optB88-vdW//r2SCAN+rVV10 run on clean tungsten (110) surface, reaction SiH(NMe2)3 → SiH(NMe2)2* + NMe2* (SiH(NMe2)3 = tris(dimethylamino)silane) at a full inhibitor layer of (dimethylamino)trimethylsilane (bound by SiMe3(NMe2) → SiC5H14N* + ½ H2; 2.0 per nm²), 1.48 nm² cell (remark: not checked against measurements; other bonds change too; the inhibitors move aside, over an unknown barrier; the top may be a constrained point on the way into the layer) finished: ΔE‡ relative to the separated reactants = 0.63 eV, E_TS(inhibited) − E_TS(uninhibited), each at its best site = 2.24 eV
optB88-vdW//r2SCAN+rVV10 run on OH-terminated amorphous HfO2 (6.7 OH nm⁻²), reaction O-H* + ZrCl4 → O-ZrCl3* + HCl at a full inhibitor layer of butanethiol (bound by BuSH + OH* → C4H9S* + H2O; 3.3 per nm²), 1.19 nm² cell (remark: not checked against measurements; from a constrained structure, not a true saddle; one patch of a glass that a learned potential made) finished: ΔE‡ relative to the separated reactants = -0.77 eV, energy barrier with respect to the adsorbed state = 0.80 eV, E_TS(inhibited) − E_TS(uninhibited), each at its best site = 0.71 eV